Crystal & Space group & Functional & Result \\
\hline
β-VO(PO4) & Pnma & r2SCAN meta-GGA & rms atomic displacement of vanadium per Cartesian direction at 298 K 0.081 angstrom; rms atomic displacement of phosphorus per Cartesian direction at 298 K 0.076 angstrom; rms atomic displacement of oxygen per Cartesian direction at 298 K 0.103 angstrom \\
orthorhombic H2 Li1 O4 P1 & Pna2$_1$ & r2SCAN meta-GGA & rms atomic displacement of lithium per Cartesian direction at 298 K 0.120 angstrom; rms atomic displacement of hydrogen per Cartesian direction at 298 K 0.162 angstrom; rms atomic displacement of phosphorus per Cartesian direction at 298 K 0.098 angstrom; rms atomic displacement of oxygen per Cartesian direction at 298 K 0.123 angstrom \\